Q: What does HSE06+D3(BJ) give for neutral Li at an interstitial site (Li(i)) in Zr2VS4Te2 (space group Cm) (27-atom host supercell)?
A: The electronic density of states near the Fermi level (within about 0.4 eV) is 0.174 states/eV per atom, the DOS spin polarization near EF is 26.00 %, the net μ_spin per cell is 5.826 Bohr magnetons and the maximum local spin moment is 1.804 Bohr magnetons.

Task: estimate the r2SCAN meta-GGA result for V5BGe3 (space group P63/mcm).
Answer: electronic density of states near the Fermi level (within about 0.4 eV) 0.689 states/eV per atom

Task: estimate the optB88-vdW+U result for Ba3CaRu2O9 (space group P-3m1).
Answer: electronic density of states near the Fermi level (within about 0.4 eV) 0.619 states/eV per atom

Task: estimate the vdW-DF2 result for a neutral missing Co atom (V(Co)) (site 2 of 3) in RuCo7Si8 (space group R3) (32-atom host supercell).
Answer: electronic density of states near the Fermi level (within about 0.4 eV) 0.471 states/eV per atom

Q: What does HSE06 hybrid DFT give for BaCaRh2Ge2 (space group P4mm)?
A: The electronic density of states near the Fermi level (within about 0.4 eV) is 0.399 states/eV per atom.

Task: estimate the DFT (PBEsol) result for the (0001) surface of Co2Se3 (cobalt(III) selenide) (space group R-3c) (10.3 Å thick).
Answer: electronic density of states near the Fermi level (within about 0.4 eV) 0.785 states/eV per atom

Q: What does DFT (PBEsol) give for L12 VCo3?
A: The electronic density of states near the Fermi level (within about 0.4 eV) is 1.014 states/eV per atom.

Task: estimate the HSEsol result for Ta2NbW3Mo6 (space group Immm).
Answer: electronic density of states near the Fermi level (within about 0.4 eV) 0.391 states/eV per atom

Q: What does SOGGA give for a neutral Ge vacancy in Y2NiGe3 (space group P6/mmm) (24-atom cell)?
A: The electronic density of states near the Fermi level (within about 0.4 eV) is 0.488 states/eV per atom.

Task: estimate the DFT (PBEsol) result for a neutral Co vacancy in CoCu6Al (space group P4/mmm) (32-atom cell).
Answer: electronic density of states near the Fermi level (within about 0.4 eV) 0.491 states/eV per atom, DOS spin polarization near EF -4.60 % and maximum local spin moment 1.342 Bohr magnetons

Task: estimate the DFT-LDA result for NbSe2 (niobium diselenide) (space group Cmcm).
Answer: electronic density of states near the Fermi level (within about 0.4 eV) 0.768 states/eV per atom

Q: What does vdW-DF-C09 give for substitutional Nb on the Ti site (Nb(Ti)) (13-fold site) in Ti9In3O2 (space group P-3m1) (1 out of 18)?
A: The electronic density of states near the Fermi level (within about 0.4 eV) is 0.963 states/eV per atom.

Task: estimate the optPBE-vdW result for neutral antisite Au on the Zn sublattice (Au(Zn)) in LaYAuZn (space group F-43m) (32-atom host supercell).
Answer: electronic density of states near the Fermi level (within about 0.4 eV) 0.926 states/eV per atom

Task: estimate the DFT-LDA result for a neutral missing Ge atom (V(Ge)) (site 3 of 5) in SnGe5 (space group P-3m1) (36-atom host supercell) (remark: doubtful).
Answer: electronic density of states near the Fermi level (within about 0.4 eV) 0.222 states/eV per atom

Task: estimate the r2SCAN+SOC result for TiCoCuAl (space group F-43m).
Answer: electronic density of states near the Fermi level (within about 0.4 eV) 0.724 states/eV per atom

Q: What does r2SCAN meta-GGA give for substitutional La on the Y site (La(Y)) in MgYSc4 (space group P4/mmm) (1 out of 4)?
A: The electronic density of states near the Fermi level (within about 0.4 eV) is 1.488 states/eV per atom.

Q: What does GAM give for Sc2VNi9 (space group P4/mmm)?
A: The electronic density of states near the Fermi level (within about 0.4 eV) is 0.724 states/eV per atom.

Task: estimate the HSE06 hybrid DFT result for a neutral missing N atom (V(N)) (next to 6 Hf) in Hf6TiN7 (space group R-3) (28-atom host supercell).
Answer: electronic density of states near the Fermi level (within about 0.4 eV) 0.290 states/eV per atom

Q: What does r2SCAN meta-GGA give for neutral antisite Cu on the Ge sublattice (Cu(Ge)) in Cu2Ge (space group P4/nmm) (24-atom host supercell)?
A: The electronic density of states near the Fermi level (within about 0.4 eV) is 0.339 states/eV per atom.

Q: What does r2SCAN meta-GGA give for Bi substituting for Te (next to 1 Ti and 2 Zr) in ZrTiTe4 (space group P2/m) (1 in 16)?
A: The electronic density of states near the Fermi level (within about 0.4 eV) is 0.407 states/eV per atom.

Q: What does r2SCAN+SOC give for ScZnIn2 (space group Cmcm)?
A: The electronic density of states near the Fermi level (within about 0.4 eV) is 0.399 states/eV per atom.

Task: estimate the r2SCAN meta-GGA result for Ba3Al2GeSi (space group C2/c).
Answer: electronic density of states near the Fermi level (within about 0.4 eV) 0.416 states/eV per atom

Task: estimate the HISS result for NiAu4Zn3 (space group P4/mmm).
Answer: electronic density of states near the Fermi level (within about 0.4 eV) 0.249 states/eV per atom

Task: estimate the HSE12 result for Ti substituting for Zr (site 2 of 2) in Zr2Nb2WC5 (space group Cm) (1 in 6).
Answer: electronic density of states near the Fermi level (within about 0.4 eV) 0.221 states/eV per atom

Task: estimate the r2SCAN+SOC result for AgCu2 (space group Fd-3m).
Answer: electronic density of states near the Fermi level (within about 0.4 eV) 0.296 states/eV per atom

Task: estimate the r2SCAN meta-GGA result for substitutional Cd on the Mg site (Cd(Mg)) (8-fold site) in Mg4Au5Cu (space group P4/mmm) (1 out of 16).
Answer: electronic density of states near the Fermi level (within about 0.4 eV) 0.258 states/eV per atom

Q: What does optPBE-vdW give for Ti7VSi8 (space group Pmmm)?
A: The electronic density of states near the Fermi level (within about 0.4 eV) is 0.640 states/eV per atom.

Task: estimate the DFT (PBEsol) result for substitutional Cr on the Sn site (Cr(Sn)) in Ta3Sn (space group Pm-3n) (1 out of 8).
Answer: electronic density of states near the Fermi level (within about 0.4 eV) 0.938 states/eV per atom

Task: estimate the r2SCAN+SOC result for a neutral missing Au atom (V(Au)) in Ti3AuC (space group Cmcm) (30-atom host supercell).
Answer: electronic density of states near the Fermi level (within about 0.4 eV) 0.720 states/eV per atom

Task: estimate the SOGGA result for substitutional In on the Sb site (In(Sb)) in Ca2Pd3Sb (space group P63/mmc) (1 out of 6).
Answer: electronic density of states near the Fermi level (within about 0.4 eV) 0.482 states/eV per atom

Q: What does HSE06 hybrid DFT give for substitutional S on the O site (S(O)) (next to 2 As and 1 Ru) in RuAsO4 (space group I41md) (1 out of 16)?
A: The electronic density of states near the Fermi level (within about 0.4 eV) is 0.191 states/eV per atom.

Task: estimate the r2SCAN meta-GGA result for substitutional Ca on the Mg site (Ca(Mg)) (next to 1 Al, 3 Mg and 12 Zn) in Mg3Zn8Al (space group R3m) (with 16.7% calcium).
Answer: electronic density of states near the Fermi level (within about 0.4 eV) 0.302 states/eV per atom